We ran DFT (r2SCAN) on Li₄PtRuO₆ in C2, No. 5 and found that its Ru spin moment magnitude (with SOC) is 1.15 μ_B.